Computed values

We ran r²SCAN on Ca-doped polar orthorhombic ZrO2 (Pca2₁) with Ca on 3.12% of cation sites and charge-compensating vacancies on 1.56% of O sites (clamped to the polar phase's (001) plane at +1% biaxial strain, in its own lowest orientation, one quasi-random Zr31CaO63 cell) (remark: not checked against measurements) and found that its pseudocubic lattice parameter, shortest axis is 5.055 Å, its intermediate-length cell edge in the pseudocubic setting is 5.127 Å and its max(a_pc, b_pc, c_pc) is 5.341 Å. We ran r²SCAN on antipolar orthorhombic (Pbca) ZrO2 with Ge on 6.25% of the cation sites (clamped to the polar phase's (111) plane at 0% biaxial strain, in its own lowest orientation, one quasi-random Zr30Ge2O64 cell) (remark: not checked against measurements) and found that its pseudocubic lattice parameter, shortest axis is 5.046 Å, its intermediate-length cell edge in the pseudocubic setting is 5.099 Å and its max(a_pc, b_pc, c_pc) is 5.261 Å. When monoclinic P21/c ZrO2 with 6.25% cation-site Pb doping and 3.12% of O sites vacant for charge compensation (stress-free, one quasi-random Zr30Pb2O62 cell) is calculated with r2SCAN+rVV10 (remark: not checked against measurements), the pseudocubic lattice parameter, shortest axis is 5.136 Å, the intermediate-length cell edge in the pseudocubic setting is 5.220 Å and the max(a_pc, b_pc, c_pc) is 5.337 Å. When charge-compensated Al-doped tetragonal Hf0.5Zr0.5O2 (P42/nmc) with Al on 6.25% of cation sites and vacancies on 1.56% of O sites (clamped to the polar phase's (111) plane at +1% biaxial strain, in its own lowest orientation, one quasi-random Hf15Zr15Al2O63 cell) is calculated with r2SCAN+rVV10 (remark: not checked against measurements; the tetragonal cell is distorted, and is tetragonal only on average), the pseudocubic lattice parameter, shortest axis is 5.056 Å, the intermediate-length cell edge in the pseudocubic setting is 5.057 Å and the max(a_pc, b_pc, c_pc) is 5.206 Å. We ran r²SCAN on monoclinic P21/c ZrO2 with 3.12% cation-site Sr doping and 1.56% of O sites vacant for charge compensation (clamped to the polar phase's (001) plane at +1% biaxial strain, in its own lowest orientation, one quasi-random Zr31SrO63 cell) (remark: not checked against measurements) and found that its pseudocubic lattice parameter, shortest axis is 5.128 Å, its intermediate-length cell edge in the pseudocubic setting is 5.288 Å and its max(a_pc, b_pc, c_pc) is 5.350 Å. When the antipolar Pbca phase of HfO2 with Sr substituted on 3.12% of the cation sites and 1.56% of the O sites vacant for charge compensation (clamped to the polar phase's (111) plane at -1% biaxial strain, in its own lowest orientation, one quasi-random Hf31SrO63 cell) is calculated with DFT-LDA (remark: not checked against measurements), the pseudocubic lattice parameter, shortest axis is 4.947 Å, the intermediate-length cell edge in the pseudocubic setting is 5.010 Å and the max(a_pc, b_pc, c_pc) is 5.172 Å. We ran r2SCAN+rVV10 on HfO2 with the monoclinic P21/c structure and dual cation substitution by Lu (3.12%) and Nb (3.12%) (stress-free, one quasi-random Hf30LuNbO64 cell) (remark: not checked against measurements) and found that its pseudocubic lattice parameter, shortest axis is 5.091 Å, its intermediate-length cell edge in the pseudocubic setting is 5.186 Å and its max(a_pc, b_pc, c_pc) is 5.260 Å. When monoclinic P21/c HfO2 with 18.8% cation-site Yb doping and 4.69% of O sites vacant for charge compensation (stress-free, one quasi-random Hf26Yb6O61 cell) is calculated with r²SCAN (remark: not checked against measurements), the pseudocubic lattice parameter, shortest axis is 5.177 Å, the intermediate-length cell edge in the pseudocubic setting is 5.197 Å and the max(a_pc, b_pc, c_pc) is 5.326 Å. We ran DFT-LDA on tetragonal ZrO2 (P42/nmc) with cation sites 6.25% occupied by Ge and O sites 1.56% vacant, uncompensated (stress-free, one quasi-random Zr30Ge2O63 cell) (remark: not checked against measurements) and found that its pseudocubic lattice parameter, shortest axis is 5.026 Å, its intermediate-length cell edge in the pseudocubic setting is 5.035 Å and its max(a_pc, b_pc, c_pc) is 5.105 Å. When monoclinic P21/c Hf0.5Zr0.5O2 with 12.5% cation-site Sm doping and 3.12% of O sites vacant for charge compensation (stress-free, one quasi-random Hf14Zr14Sm4O62 cell) is calculated with GGA-PBEsol (remark: not checked against measurements), the pseudocubic lattice parameter, shortest axis is 5.171 Å, the intermediate-length cell edge in the pseudocubic setting is 5.228 Å and the max(a_pc, b_pc, c_pc) is 5.320 Å. When m-phase Hf0.5Zr0.5O2 (P21/c) with a carbon content of 3.12% of all cations (stress-free, one quasi-random Zr16Hf15CO64 cell) is calculated with HSE (remark: not checked against measurements), the pseudocubic lattice parameter, shortest axis is 5.153 Å, the intermediate-length cell edge in the pseudocubic setting is 5.175 Å and the max(a_pc, b_pc, c_pc) is 5.319 Å. When Y+Nb co-substituted ZrO2 with the tetragonal P42/nmc structure (cation-site fractions: 6.25% Y, 6.25% Nb) (stress-free, one quasi-random Zr28Y2Nb2O64 cell) is calculated with r2SCAN+rVV10 (remark: not checked against measurements), the pseudocubic lattice parameter, shortest axis is 5.088 Å, the intermediate-length cell edge in the pseudocubic setting is 5.103 Å and the max(a_pc, b_pc, c_pc) is 5.202 Å. We ran DFT-LDA on monoclinic HfO2 (P21/c) with uncompensated O vacancies on 1.56% of O sites (stress-free, Hf32O63 cell) (remark: not checked against measurements) and found that its pseudocubic lattice parameter, shortest axis is 5.045 Å, its intermediate-length cell edge in the pseudocubic setting is 5.144 Å and its max(a_pc, b_pc, c_pc) is 5.204 Å. We ran GGA-PBEsol on tungsten-doped monoclinic HfO2, S.G. P21/c, cation-site fractions 6.25% W and 3.12% compensating vacancies (stress-free, one quasi-random Hf29W2O64 cell) (remark: not checked against measurements) and found that its pseudocubic lattice parameter, shortest axis is 5.087 Å, its intermediate-length cell edge in the pseudocubic setting is 5.170 Å and its max(a_pc, b_pc, c_pc) is 5.241 Å. We ran r²SCAN on monoclinic (P21/c) Hf0.5Zr0.5O2 with Y on 12.5% of the cation sites and compensating vacancies on 3.12% of the O sites (clamped to the polar phase's (111) plane at +2% biaxial strain, in its own lowest orientation, one quasi-random Hf14Zr14Y4O62 cell) (remark: not checked against measurements) and found that its pseudocubic lattice parameter, shortest axis is 5.031 Å, its intermediate-length cell edge in the pseudocubic setting is 5.171 Å and its max(a_pc, b_pc, c_pc) is 5.346 Å. We ran r2SCAN+rVV10 on charge-compensated Mg-doped tetragonal Hf0.5Zr0.5O2 (P42/nmc) with Mg on 9.38% of cation sites and vacancies on 4.69% of O sites (stress-free, one quasi-random Zr15Hf14Mg3O61 cell) (remark: not checked against measurements) and found that its pseudocubic lattice parameter, shortest axis is 5.059 Å, its intermediate-length cell edge in the pseudocubic setting is 5.061 Å and its max(a_pc, b_pc, c_pc) is 5.111 Å. When monoclinic (P21/c) ZrO2 with K on 6.25% of the cation sites and compensating vacancies on 4.69% of the O sites (stress-free, one quasi-random Zr30K2O61 cell) is calculated with HSE (remark: not checked against measurements), the pseudocubic lattice parameter, shortest axis is 5.140 Å, the intermediate-length cell edge in the pseudocubic setting is 5.228 Å and the max(a_pc, b_pc, c_pc) is 5.347 Å. We ran GGA-PBEsol on the antipolar Pbca phase of ZrO2 with Ba substituted on 3.12% of the cation sites and 1.56% of the O sites vacant for charge compensation (clamped to the polar phase's (111) plane at 0% biaxial strain, in its own lowest orientation, one quasi-random Zr31BaO63 cell) (remark: not checked against measurements) and found that its pseudocubic lattice parameter, shortest axis is 5.040 Å, its intermediate-length cell edge in the pseudocubic setting is 5.106 Å and its max(a_pc, b_pc, c_pc) is 5.273 Å. When polar orthorhombic HfO2 (space group Pca2₁) (clamped to the polar phase's (101) plane at +1% biaxial strain, in its own lowest orientation) is calculated with DFT-LDA (remark: not checked against measurements), the pseudocubic lattice parameter, shortest axis is 4.990 Å, the intermediate-length cell edge in the pseudocubic setting is 5.027 Å and the max(a_pc, b_pc, c_pc) is 5.201 Å. We ran GGA-PBEsol on m-phase ZrO2 (P21/c) with a cerium content of 12.5% of all cations (clamped to the polar phase's (001) plane at +2% biaxial strain, in its own lowest orientation, one quasi-random Zr28Ce4O64 cell) (remark: not checked against measurements) and found that its pseudocubic lattice parameter, shortest axis is 5.199 Å, its intermediate-length cell edge in the pseudocubic setting is 5.204 Å and its max(a_pc, b_pc, c_pc) is 5.395 Å. When the antipolar Pbca phase of ZrO2 with Sb substituted on 6.25% of the cation sites and 1.56% of the O sites vacant for charge compensation (stress-free, one quasi-random Zr30Sb2O63 cell) is calculated with DFT-LDA (remark: not checked against measurements), the pseudocubic lattice parameter, shortest axis is 4.996 Å, the intermediate-length cell edge in the pseudocubic setting is 5.054 Å and the max(a_pc, b_pc, c_pc) is 5.229 Å. We ran GGA-PBEsol on antipolar o-Hf0.5Zr0.5O2 (Pbca) with Ti substituted at 6.25% of the cation sites (clamped to the polar phase's (111) plane at -2% biaxial strain, in its own lowest orientation, one quasi-random Hf15Zr15Ti2O64 cell) (remark: not checked against measurements) and found that its pseudocubic lattice parameter, shortest axis is 4.957 Å, its intermediate-length cell edge in the pseudocubic setting is 5.011 Å and its max(a_pc, b_pc, c_pc) is 5.183 Å. When the antipolar Pbca phase of HfO2 with Dy substituted on 12.5% of the cation sites and 3.12% of the O sites vacant for charge compensation (stress-free, one quasi-random Hf28Dy4O62 cell) is calculated with r2SCAN+rVV10 (remark: not checked against measurements), the pseudocubic lattice parameter, shortest axis is 5.043 Å, the intermediate-length cell edge in the pseudocubic setting is 5.111 Å and the max(a_pc, b_pc, c_pc) is 5.247 Å. When antipolar orthorhombic (Pbca) ZrO2 with Ge on 12.5% of the cation sites, with the dopants clustered on neighbouring sites (stress-free, Zr28Ge4O64 cell) is calculated with DFT-LDA (remark: not checked against measurements), the pseudocubic lattice parameter, shortest axis is 4.942 Å, the intermediate-length cell edge in the pseudocubic setting is 4.998 Å and the max(a_pc, b_pc, c_pc) is 5.202 Å.